Simulation summary

Crystal & Symmetry & Case & Method & Surface energy [J/m2] \\
\hline
(10-12)-oriented BaAg₂S₂ surface & No. 164 & S termination above Ag & r²SCAN & 0.38 \\
(110)-oriented Ba₂LuSbO₆ surface & No. 225 & 2 O termination above Ba₂LuSbO₂ & r²SCAN & 1.65 \\
(112)-oriented LaTiAsO₂ surface & No. 63 & O termination above La & r²SCAN & 0.92 \\
(100)-oriented CsRb₂SiF₇ surface & No. 127 & Rb termination above F & r²SCAN & 0.22 \\
(100)-oriented YPdSi₂ surface & No. 62 & half a plane of Pd termination above Y & r²SCAN & 1.52 \\
TlTbSe2 & R-3m & (10-110) surface, ending in Se over TlTb & r2SCAN+rVV10 & 0.51 \\
(001)-oriented ScAsSe surface & No. 62 & Sc termination above Se & r²SCAN & 0.66 \\
(001)-oriented trirutile-type NiTa₂O₆ surface & - & half a plane of NiO₂ termination above TaO₂ & r2SCAN+U & 1.52 \\